Relaxed structures from a DFT study of these cases:
- N on O's site with added H near the interface of amorphous Al2O3 on amorphous InGa3Zn2O8
- N on O's site near the interface of amorphous Al2O3 on amorphous InGa3Zn2O8

They can include metastable forms and reference structures, such as a clean host or a free molecule. Learned potentials proposed many of the starting structures, and made any amorphous part.

A periodic cell (Al52Ga30HIn10NO157Zn20, charge +4, net moment 2 μB), relaxed in HSE06:
271
Lattice="11 0 0 0 11 0 0 0 25.3497" pbc="T T T"
Ga 8.275 3.95 0.217
O 7.816 9.372 0.204
O 5.487 7.085 0.33
O 0.258 9.905 0.323
In 2.486 3.849 0.361
Zn 7.402 0.303 0.684
Zn 3.571 0.726 0.761
Ga 5.494 5.225 0.92
Ga 3.375 7.249 0.938
Ga 9.53 9.148 0.917
O 8.801 5.571 1.015
O 3.632 5.406 1.089
O 5.793 3.253 1.195
In 10.867 6.218 1.19
O 1.484 7.724 1.161
O 8.969 2.944 1.591
O 0.289 1.055 1.742
Zn 10.913 2.937 1.675
O 2.917 2.35 1.753
Zn 1.43 9.632 1.931
O 3.15 10.398 2.077
O 8.908 10.585 2.123
O 6.21 0.444 2.243
O 9.782 7.831 2.292
O 0.561 4.593 2.384
Ga 6.009 2.194 2.649
O 3.906 7.819 2.63
O 5.935 5.626 2.734
Zn 8.158 6.49 2.665
O 7.114 8.115 3.001
Ga 10.206 0.454 3.104
Zn 8.68 3.79 3.254
Ga 5.521 7.38 3.361
Ga 2.731 2.122 3.539
In 7.203 10.094 3.486
O 0.289 9.904 3.595
Ga 3.766 10.236 3.743
O 4.591 2.637 3.889
O 7.25 2.601 3.934
Zn 4.705 4.688 3.868
O 0.881 6.879 3.919
Ga 10.577 8.146 3.924
Ga 1.147 4.984 4.08
O 8.646 5.395 4.227
Zn 2.763 7.256 4.156
O 9.98 1.905 4.258
O 5.366 9.917 4.539
O 2.746 0.612 4.605
O 1.652 3.126 4.587
O 3.034 5.333 4.6
O 8.544 10.789 4.927
O 2.901 9.009 4.977
Ga 8.285 1.651 5.177
O 5.061 7.324 5.173
Zn 1.343 10.189 5.18
Ga 5.434 2.615 5.581
O 5.858 4.4 5.626
O 10.046 8.265 5.65
Zn 10.758 2.974 5.823
O 0.442 4.885 5.847
Ga 4.492 8.918 6.026
O 6.6 1.318 6.095
In 7.846 5.106 6.143
O 8.761 3.015 6.427
Zn 4.778 5.936 6.444
In 2.366 4.1 6.479
Zn 10.787 6.592 6.613
In 8.998 9.688 6.684
O 4.001 2.491 6.822
Zn 2.569 0.965 6.855
O 1.208 10.543 7.016
O 4.376 10.611 7.025
O 6.995 9.366 7.221
O 1.149 2.525 7.333
Ga 6.182 10.996 7.295
O 9.147 6.027 7.401
O 6.344 6.167 7.6
O 1.233 7.41 7.612
O 3.465 5.298 7.683
O 4.123 8.239 7.817
O 9.039 0.423 7.916
Ga 1.008 9.103 8.111
In 8.174 2.289 8.427
Ga 4.548 2.1 8.589
O 10.151 9.174 8.562
O 6.201 1.278 8.703
Zn 2.772 6.826 8.671
In 6.173 7.991 8.725
Ga 3.86 9.941 8.788
O 3.275 0.864 9.027
Ga 0.505 2.714 9.047
O 7.337 4.098 9.037
Ga 5.792 5.037 8.994
Zn 9.053 5.115 9.065
O 9.822 3.298 9.309
O 4.661 3.625 9.565
O 2.143 9.517 9.602
Ga 9.767 10.89 9.593
O 5.463 9.782 9.669
O 1.602 4.002 9.926
O 5.046 6.466 9.909
Ga 9.509 8.036 9.928
O 0.212 1.09 10
O 7.745 7.67 10.013
O 9.982 6.328 10.334
Zn 2.002 0.435 10.416
O 8.361 0.919 10.435
Zn 6.453 0.229 10.526
O 1.993 6.995 10.565
Ga 3.271 4.021 10.656
O 9.925 9.512 11.026
In 0.647 5.492 11.147
Ga 2.013 8.671 11.523
O 3.155 2.313 11.581
Zn 7.756 6.571 11.65
Ga 4.499 6.809 11.627
In 9.528 2.049 11.692
O 10.508 3.775 12.047
H 9.118 4.559 11.981
O 3.68 5.147 12.022
O 3.774 8.449 12.024
O 5.566 0.584 12.177
O 8.164 4.733 12.176
O 2.11 10.639 12.155
O 6.049 6.941 12.585
N 3.686 2.341 12.719
O 0.68 8.306 12.924
Ga 9.925 9.146 12.86
O 10.41 0.643 12.99
O 8.54 7.885 13.016
Zn 4.589 9.971 12.958
O 0.821 5.542 13.22
Ga 1.239 0.82 13.269
Ga 6.225 1.731 13.41
O 8.154 2.023 13.531
O 6.113 3.551 13.636
Zn 4.303 4.206 13.614
O 1.209 2.606 13.737
Al 0.131 4.004 13.764
Al 7.863 4.026 13.802
Ga 6.858 8.083 13.778
O 6.367 9.832 13.985
Al 0.851 6.999 14.153
O 9.538 4.087 14.622
O 9.719 9.872 14.565
Ga 9.413 0.792 14.683
O 3.498 9.107 14.719
O 7.501 5.497 14.844
O 1.962 0.629 14.996
O 4.269 5.607 15.113
O 5.527 1.273 15.151
O 2.208 6.726 15.207
O 10.444 7.088 15.207
Al 3.883 7.465 15.321
O 5.833 7.469 15.308
O 3.288 3.256 15.48
Al 6.386 10.747 15.487
Al 1.512 2.367 15.562
Al 8.936 6.23 15.648
Al 2.302 10.04 15.55
O 0.889 4.152 15.681
Al 5.945 5.632 15.733
O 10.552 1.829 15.825
Al 2.565 4.981 15.793
O 8.017 0.281 15.94
Al 10.042 8.734 15.877
O 8.406 7.955 16.139
O 0.772 9.333 16.148
Al 4.798 2.588 16.195
Al 9.884 3.463 16.364
O 5.886 3.962 16.531
O 5.783 9.624 16.67
Al 6.764 8.064 16.829
O 8.235 2.757 16.996
O 9.09 5.063 16.994
O 3.944 7.684 17.147
O 2.971 10.336 17.223
O 6.72 6.201 17.311
Al 7.413 4.279 17.419
Al 8.048 1.101 17.526
O 1.677 2.248 17.501
O 2.608 5.196 17.564
Al 4.368 9.326 17.646
O 4.385 1.797 17.709
Al 1.05 9.453 17.899
Al 2.8 0.978 18.147
O 10.584 3.388 18.145
Al 2.897 6.807 18.28
O 10.291 8.997 18.28
O 6.652 0.501 18.401
O 9.53 0.707 18.423
Al 0.078 1.667 18.424
Al 1.257 4.269 18.352
O 1.534 7.888 18.45
O 1.074 0.072 18.599
O 0.228 5.682 18.629
O 6.949 8.386 18.561
Al 9.576 4.968 18.98
Al 7.344 6.68 19.012
O 7.663 4.576 19.141
Al 10.796 7.346 19.1
O 9.076 6.736 19.174
Al 5.277 1.373 19.274
O 4.667 9.431 19.347
Al 9.558 10.216 19.409
Al 6.466 9.824 19.615
O 3.478 0.812 19.774
O 3.648 6.625 19.855
O 1.998 4.129 20.038
O 0.638 1.832 20.146
O 6.095 2.696 20.213
O 6.125 6.223 20.181
O 8.093 10.133 20.287
Al 1.091 0.103 20.519
Al 6.292 4.468 20.546
O 2.142 9.674 20.598
O 5.732 0.257 20.684
O 9.929 4.61 20.7
O 0.216 7.408 20.807
Al 3.87 10.271 20.802
O 10.543 10.307 20.817
Al 3.047 5.332 20.864
Al 5.083 7.402 21.021
Al 1.385 2.938 21.241
O 6.338 8.697 21.239
O 4.476 4.43 21.409
Al 6.717 1.568 21.576
Al 0.162 5.731 21.616
Al 1.772 8.122 21.562
O 3.708 8.379 21.823
O 1.951 6.215 21.927
Al 7.693 9.596 21.931
O 8.368 2.289 21.965
Al 8.947 4.119 22.108
O 7.285 4.767 22.051
O 1.06 0.417 22.297
O 2.744 2.367 22.258
O 0.569 3.953 22.402
Al 4.225 3.211 22.644
Al 10.682 10.194 22.633
O 3.95 10.902 22.568
O 9.17 9.037 22.735
O 7.136 0.087 22.818
O 5.186 6.644 22.79
O 5.68 2.251 22.882
O 9.882 5.901 22.865
Al 2.525 0.782 23.098
O 0.889 8.84 23.054
Al 6.616 5.778 23.342
Al 9.334 7.428 23.525
Al 4.269 8.026 23.472
Al 5.449 10.911 23.544
Al 8.734 1.673 23.599
O 10.055 0.524 23.941
O 9.328 3.551 23.918
O 7.619 7.132 23.903
O 5.509 9.185 24.032
Al 0.085 3.979 24.063
O 4.099 3.439 24.391
O 2.939 8.002 24.599
O 6.606 4.602 24.722
O 2.154 0.526 24.763
Al 5.749 2.582 24.785
Al 1.086 8.409 24.792
O 7.55 1.953 24.898
O 5.185 0.842 25.022
O 0.923 5.175 25.016
O 10.309 7.727 24.973
Al 6.657 8.204 24.98
O 0.624 2.626 25.073
Al 0.445 0.765 25.278

A periodic cell (Al52Ga30HIn10NO157Zn20, charge +3, net moment 1 μB), relaxed in HSE06:
271
Lattice="11 0 0 0 11 0 0 0 25.3497" pbc="T T T"
Ga 8.274 3.938 0.208
O 7.816 9.371 0.207
In 2.485 3.848 0.343
O 5.492 7.087 0.337
O 0.27 9.906 0.311
Zn 7.395 0.304 0.666
Zn 3.58 0.732 0.757
Ga 5.496 5.225 0.919
Ga 3.378 7.247 0.941
Ga 9.536 9.148 0.912
O 8.801 5.561 1.01
O 3.633 5.403 1.081
O 5.789 3.253 1.184
In 10.866 6.215 1.196
O 1.485 7.719 1.164
O 8.97 2.937 1.586
O 0.296 1.055 1.733
O 2.92 2.356 1.743
Zn 10.915 2.936 1.66
Zn 1.438 9.642 1.918
O 3.172 10.375 2.047
O 8.92 10.586 2.114
O 6.22 0.444 2.235
O 9.785 7.831 2.292
O 0.548 4.589 2.386
Ga 6.018 2.195 2.637
O 3.912 7.809 2.633
O 5.942 5.625 2.731
Zn 8.16 6.478 2.66
O 7.125 8.109 2.986
Ga 10.216 0.455 3.099
Zn 8.699 3.779 3.256
Ga 5.53 7.382 3.361
Ga 2.743 2.122 3.531
In 7.219 10.089 3.47
O 0.302 9.905 3.585
Ga 3.781 10.219 3.719
O 4.602 2.64 3.874
O 7.256 2.597 3.924
Zn 4.715 4.691 3.871
O 0.885 6.873 3.914
Ga 10.589 8.148 3.918
Ga 1.149 4.975 4.076
O 8.654 5.389 4.22
Zn 2.767 7.247 4.159
O 9.985 1.908 4.252
O 5.383 9.885 4.506
O 2.766 0.598 4.566
O 1.658 3.119 4.578
O 3.036 5.327 4.582
O 8.56 10.783 4.913
O 2.918 9 4.97
Ga 8.29 1.644 5.17
O 5.084 7.309 5.174
Zn 1.372 10.198 5.165
Ga 5.449 2.608 5.564
O 5.872 4.396 5.62
O 10.054 8.261 5.64
Zn 10.755 2.975 5.841
O 0.446 4.88 5.842
Ga 4.513 8.906 6.018
O 6.606 1.298 6.074
In 7.855 5.11 6.139
O 8.754 3.018 6.409
In 2.377 4.091 6.469
Zn 4.797 5.93 6.459
Zn 10.806 6.595 6.611
In 9.017 9.684 6.677
O 4.013 2.489 6.792
Zn 2.548 0.969 6.907
O 1.198 10.537 6.996
O 4.41 10.589 6.998
O 7.022 9.355 7.229
O 1.165 2.515 7.321
Ga 6.207 10.984 7.295
O 9.153 6.047 7.386
O 6.358 6.157 7.615
O 1.243 7.417 7.611
O 3.452 5.315 7.655
O 4.146 8.227 7.814
O 9.059 0.43 7.889
Ga 1.034 9.111 8.12
In 8.195 2.295 8.427
Ga 4.571 2.097 8.556
O 10.169 9.182 8.565
O 6.227 1.278 8.69
Zn 2.786 6.826 8.677
In 6.173 7.985 8.747
Ga 3.87 9.943 8.768
O 3.282 0.861 8.946
Ga 5.824 5.033 9.023
Zn 9.085 5.124 9.048
Ga 0.537 2.722 9.05
O 7.372 4.102 9.068
O 9.858 3.317 9.193
O 4.672 3.626 9.514
O 2.173 9.541 9.583
Ga 9.799 10.893 9.559
O 5.471 9.796 9.66
O 1.616 4.059 9.86
O 5.062 6.448 9.936
Ga 9.519 8.051 9.935
O 0.239 1.087 9.999
O 7.759 7.676 10.016
O 9.997 6.34 10.328
O 8.386 0.9 10.423
Zn 6.446 0.245 10.537
Zn 2.082 0.484 10.477
Ga 3.28 3.928 10.647
O 2.009 7.037 10.556
O 9.934 9.53 11.032
In 0.695 5.529 11.103
O 3.033 2.206 11.35
Ga 2.06 8.69 11.564
In 9.609 1.913 11.723
Zn 7.773 6.565 11.652
Ga 4.505 6.711 11.679
O 10.493 3.727 11.915
H 9.062 4.49 11.893
O 3.661 5.051 12.025
O 3.797 8.355 12.098
O 5.527 0.628 12.165
O 8.15 4.721 12.179
O 2.22 10.562 12.183
O 6.079 6.906 12.581
N 3.157 2.156 12.699
Ga 9.949 9.102 12.847
O 0.681 8.28 12.924
O 8.531 7.889 13.013
Zn 4.488 10.008 12.955
O 10.673 0.771 13.078
O 0.715 5.555 13.198
Ga 1.585 1.058 13.291
Ga 6.269 1.695 13.418
O 8.198 1.991 13.519
Zn 4.089 3.81 13.549
O 6.066 3.508 13.615
Al 10.979 4.021 13.592
Ga 6.827 8.106 13.747
Al 7.825 4.016 13.797
O 1.121 2.822 13.989
O 6.341 9.857 13.96
Al 0.825 6.989 14.161
O 9.715 9.896 14.507
O 9.542 4.077 14.629
Ga 9.532 0.811 14.696
O 3.45 9.132 14.746
O 7.489 5.482 14.838
O 2 0.723 15.091
O 4.242 5.632 15.12
O 5.549 1.272 15.165
O 2.171 6.719 15.218
O 10.411 7.109 15.201
Al 3.858 7.472 15.315
O 5.825 7.484 15.283
O 3.284 3.268 15.518
Al 6.423 10.748 15.479
Al 2.265 10.092 15.565
Al 1.445 2.421 15.718
Al 5.909 5.625 15.694
Al 8.901 6.255 15.66
Al 10.014 8.766 15.842
O 8.06 0.276 15.936
O 10.556 1.838 15.938
Al 2.624 5.012 15.86
O 8.384 7.987 16.132
Al 4.8 2.578 16.214
O 0.919 4.191 16.186
O 0.724 9.388 16.157
Al 9.889 3.487 16.417
O 5.871 3.963 16.526
O 5.786 9.643 16.66
Al 6.733 8.064 16.818
O 8.213 2.764 16.989
O 9.069 5.076 16.988
O 3.955 7.721 17.142
O 6.709 6.206 17.286
O 2.936 10.34 17.251
Al 7.396 4.289 17.406
Al 8.057 1.104 17.522
O 1.662 2.237 17.609
O 2.725 5.248 17.624
Al 4.364 9.362 17.631
O 4.375 1.776 17.72
Al 1.032 9.463 17.912
Al 2.784 0.967 18.191
O 10.499 3.38 18.231
Al 1.224 4.305 18.152
Al 2.931 6.856 18.3
O 10.284 8.995 18.31
O 6.657 0.501 18.401
O 1.538 7.902 18.449
O 9.512 0.708 18.46
Al 0.05 1.685 18.495
O 1.049 0.066 18.648
O 0.208 5.697 18.588
O 6.929 8.381 18.554
Al 9.579 4.957 18.988
Al 7.335 6.676 18.999
O 7.641 4.581 19.132
Al 10.787 7.342 19.091
O 9.063 6.73 19.182
Al 5.279 1.365 19.276
O 4.663 9.454 19.337
Al 9.556 10.212 19.427
Al 6.463 9.822 19.609
O 3.48 0.81 19.805
O 3.659 6.675 19.885
O 1.962 4.158 19.986
O 0.605 1.813 20.214
O 6.091 2.696 20.212
O 6.124 6.228 20.185
O 8.086 10.115 20.292
Al 6.286 4.471 20.531
Al 1.074 0.09 20.554
O 2.135 9.665 20.613
O 5.744 0.257 20.69
O 9.914 4.625 20.717
Al 3.028 5.332 20.815
O 0.213 7.398 20.801
Al 3.863 10.26 20.812
O 10.525 10.297 20.85
Al 5.075 7.399 21.027
Al 1.391 2.982 21.2
O 6.325 8.698 21.247
O 4.462 4.435 21.382
Al 6.712 1.572 21.57
Al 0.167 5.728 21.613
Al 1.77 8.108 21.559
O 3.714 8.397 21.837
O 1.96 6.217 21.917
Al 7.686 9.591 21.934
O 8.364 2.284 21.959
O 7.277 4.763 22.048
Al 8.934 4.107 22.102
O 2.731 2.371 22.237
O 1.063 0.366 22.338
O 0.587 3.969 22.396
Al 4.214 3.216 22.62
O 3.954 10.912 22.575
Al 10.677 10.171 22.653
O 7.142 0.091 22.827
O 5.182 6.643 22.799
O 9.156 9.03 22.754
O 5.676 2.263 22.873
O 9.907 5.898 22.892
Al 2.526 0.796 23.095
O 0.873 8.8 23.06
Al 6.614 5.776 23.338
Al 9.339 7.421 23.534
Al 4.271 8.029 23.476
Al 5.451 10.91 23.543
Al 8.728 1.664 23.59
O 9.326 3.548 23.906
O 7.62 7.123 23.908
O 10.044 0.519 23.952
Al 0.078 4.005 24.048
O 5.513 9.185 24.039
O 4.092 3.44 24.373
O 2.944 8.005 24.607
O 6.602 4.6 24.716
O 2.163 0.557 24.766
Al 5.746 2.593 24.769
Al 1.088 8.396 24.795
O 7.55 1.963 24.89
O 5.196 0.847 25.018
O 0.925 5.184 25.019
O 10.301 7.729 24.989
Al 6.662 8.2 24.981
O 0.613 2.64 25.061
Al 0.448 0.773 25.266

A periodic cell (Al52Ga30HIn10NO157Zn20, charge +2), relaxed in HSE06:
271
Lattice="11 0 0 0 11 0 0 0 25.3497" pbc="T T T"
Ga 8.339 3.986 0.235
O 7.868 9.377 0.194
O 0.286 9.922 0.277
In 2.528 3.915 0.396
Zn 7.496 0.302 0.645
O 5.575 7.193 0.559
Zn 3.571 0.719 0.696
Ga 5.54 5.258 0.925
Ga 3.472 7.359 0.942
Ga 9.588 9.117 0.914
O 3.687 5.484 1.088
O 8.96 5.553 1.057
O 1.546 7.747 1.144
O 5.814 3.223 1.172
In 0.006 6.228 1.23
O 9.003 2.912 1.571
O 0.352 1.03 1.732
O 2.978 2.343 1.686
Zn 10.954 2.914 1.671
O 3.29 10.149 1.752
Zn 1.452 9.695 1.897
O 9.003 10.562 2.131
O 6.31 0.395 2.193
O 0.751 4.526 2.341
O 9.906 7.833 2.311
Ga 6.073 2.14 2.6
O 6.018 5.574 2.737
Zn 8.32 6.471 2.7
O 3.978 7.837 2.709
O 7.257 8.061 3.008
Ga 10.313 0.405 3.131
Zn 8.719 3.718 3.257
Ga 5.645 7.343 3.321
Ga 2.851 2.075 3.477
Ga 3.881 9.954 3.456
In 7.329 10.053 3.468
O 0.412 9.887 3.615
O 4.685 2.611 3.843
O 7.31 2.506 3.919
Zn 4.805 4.648 3.877
O 0.972 6.788 3.856
Ga 10.727 8.129 3.96
Ga 1.281 4.89 4.075
O 2.897 0.414 4.157
O 8.744 5.313 4.232
Zn 2.827 7.186 4.227
O 10.049 1.889 4.252
O 5.457 9.795 4.379
O 1.776 3.02 4.589
O 3.137 5.271 4.643
O 2.997 8.952 4.973
O 8.666 10.727 4.959
O 5.215 7.259 5.144
Ga 8.362 1.579 5.173
Zn 1.646 10.372 5.165
Ga 5.537 2.548 5.534
O 5.967 4.35 5.584
O 10.076 8.098 5.64
Zn 10.776 2.979 5.835
O 0.574 4.794 5.832
Ga 4.628 8.876 5.934
O 6.703 1.253 6.103
In 7.882 5.07 6.128
O 8.807 2.943 6.444
Zn 4.865 5.911 6.42
In 2.493 3.943 6.502
Zn 10.838 6.457 6.632
O 4.115 2.521 6.726
In 9.224 9.657 6.742
O 0.783 10.337 6.84
O 4.572 10.48 6.952
O 7.195 9.289 7.288
Ga 6.333 10.885 7.291
O 9.229 5.81 7.423
O 1.017 2.571 7.471
O 1.397 7.155 7.584
O 3.674 5.15 7.737
O 6.371 6.052 7.674
O 4.269 8.098 7.743
Zn 1.54 0.717 7.915
Ga 0.997 8.845 7.993
O 9.092 0.389 8.086
Ga 4.516 1.987 8.428
In 8.1 2.286 8.39
O 10.201 8.882 8.492
Ga 3.926 9.825 8.63
O 6.194 1.197 8.665
Zn 2.952 6.739 8.758
In 6.218 7.895 8.754
O 3.256 0.774 8.899
Ga 5.499 4.897 8.956
O 7.155 4.017 9.145
Ga 0.37 2.867 9.198
Zn 8.71 5.3 9.171
O 2.18 9.542 9.209
O 9.655 3.356 9.472
O 4.514 3.371 9.625
O 5.471 9.707 9.677
Ga 9.748 0.083 9.823
O 0.404 1.048 9.834
O 1.546 4.103 9.914
O 7.824 7.379 9.922
O 4.878 6.361 9.974
Ga 9.528 8.028 9.956
Zn 6.383 0.253 10.495
O 8.284 1.097 10.525
O 9.991 6.314 10.474
Zn 2.353 0.195 10.597
O 2.075 7.021 10.674
Ga 3.1 3.527 10.778
O 9.839 9.587 10.97
In 0.708 5.535 11.213
In 8.912 2.821 11.49
N 2.517 1.926 11.647
Zn 8.021 6.467 11.747
Ga 4.585 6.373 11.812
O 2.989 9.962 11.9
O 3.653 4.744 12.041
Ga 2.264 8.31 11.987
O 5.566 0.804 12.149
O 10.8 3.396 12.124
O 8.159 4.576 12.203
H 4.267 1.432 12.371
O 6.221 6.913 12.438
Ga 0.779 1.788 12.469
O 3.442 1.872 12.767
O 10.518 0.53 12.909
Ga 10.013 9.409 12.867
O 3.642 7.485 12.976
O 8.597 8.047 12.958
O 0.659 8.36 13.041
Zn 4.458 10.116 13.126
O 0.597 5.6 13.279
Ga 6.362 1.744 13.489
O 8.207 2.029 13.569
Ga 6.871 8.15 13.648
O 6.07 3.546 13.723
Zn 4.119 3.876 13.68
Al 7.821 4.113 13.864
O 6.296 9.906 13.916
O 1.179 2.626 14.019
Al 0.108 4.042 13.954
Al 0.708 7.047 14.266
Ga 9.499 0.851 14.63
O 9.651 9.957 14.617
O 9.48 4.049 14.683
O 7.483 5.598 14.836
O 3.449 9.34 14.759
Al 3.803 7.523 14.875
O 4.212 5.661 15.008
O 5.505 1.292 15.138
O 2.128 6.812 15.23
O 5.807 7.552 15.163
O 10.364 7.179 15.369
O 3.292 3.364 15.465
Al 6.362 10.764 15.478
O 0.88 4.281 15.746
Al 5.854 5.723 15.654
Al 2.297 10.225 15.672
Al 1.491 2.474 15.75
Al 2.579 5.1 15.777
Al 8.821 6.379 15.763
O 7.97 0.334 15.93
O 10.501 1.871 15.936
O 2.304 0.921 15.956
Al 9.99 8.875 15.989
O 0.739 9.502 16.118
Al 4.786 2.644 16.155
O 8.313 8.093 16.16
Al 9.73 3.471 16.431
O 5.815 4.061 16.497
O 5.706 9.676 16.659
Al 6.651 8.112 16.771
O 8.087 2.807 17.028
O 8.983 5.109 17.005
O 3.994 7.631 17.056
O 6.668 6.284 17.248
Al 7.302 4.362 17.42
O 2.892 10.124 17.432
Al 7.987 1.129 17.511
O 2.602 5.217 17.546
O 4.372 1.872 17.654
O 1.606 2.535 17.707
Al 4.345 9.22 17.655
Al 2.726 1.031 17.886
Al 1.097 9.527 17.874
Al 2.843 6.848 18.133
O 10.406 3.441 18.184
O 10.254 9.064 18.174
Al 1.239 4.29 18.32
O 6.593 0.508 18.394
O 9.453 0.777 18.446
O 1.458 7.901 18.35
O 0.998 0.181 18.538
Al 10.997 1.764 18.474
O 6.874 8.439 18.528
O 0.184 5.7 18.58
Al 9.532 5.013 18.953
Al 7.3 6.734 18.984
Al 10.782 7.375 19.025
O 7.559 4.702 19.138
O 9.043 6.803 19.118
Al 5.207 1.457 19.217
O 4.655 9.291 19.415
Al 9.555 10.26 19.365
O 3.422 0.838 19.616
Al 6.477 9.918 19.575
O 3.551 6.714 19.737
O 1.954 4.221 20.042
O 0.568 1.887 20.189
O 6.053 2.76 20.182
O 6.027 6.348 20.151
O 8.094 10.176 20.263
Al 1.096 0.158 20.456
O 2.16 9.714 20.547
O 5.646 0.311 20.618
Al 6.208 4.575 20.55
Al 4.946 7.721 20.575
O 9.882 4.678 20.678
O 0.21 7.451 20.737
Al 3.852 10.423 20.716
Al 3.026 5.435 20.815
O 10.563 10.315 20.762
Al 1.385 3.004 21.219
O 6.316 8.761 21.214
O 4.44 4.51 21.356
Al 1.77 8.15 21.521
Al 6.671 1.634 21.557
Al 0.142 5.778 21.573
O 3.7 8.289 21.789
O 8.344 2.341 21.947
O 1.917 6.262 21.904
Al 7.681 9.62 21.903
O 7.26 4.837 22.031
Al 8.923 4.183 22.089
O 1.083 0.428 22.245
O 2.758 2.427 22.228
O 0.542 3.991 22.382
O 3.94 10.921 22.509
Al 4.216 3.326 22.647
Al 10.699 10.217 22.586
O 7.066 0.112 22.741
O 9.168 9.074 22.71
O 9.872 5.955 22.834
O 5.686 2.381 22.853
O 0.894 8.858 23.018
Al 2.533 0.832 23.051
O 5.095 6.459 23.181
Al 6.636 5.791 23.39
Al 4.28 7.947 23.416
Al 9.348 7.471 23.529
Al 5.425 10.852 23.512
Al 8.768 1.743 23.572
O 10.067 0.558 23.889
O 9.335 3.595 23.901
O 7.643 7.156 23.929
O 5.514 9.146 23.995
Al 0.106 4 24.054
O 4.111 3.478 24.401
O 2.974 8.055 24.581
O 2.15 0.573 24.703
Al 5.758 2.573 24.762
O 6.703 4.643 24.792
Al 1.136 8.43 24.766
O 5.177 0.845 24.941
O 7.57 1.936 24.86
O 0.97 5.188 24.992
O 10.352 7.737 24.964
Al 6.666 8.222 24.995
O 0.596 2.637 25.066
Al 0.456 0.782 25.245
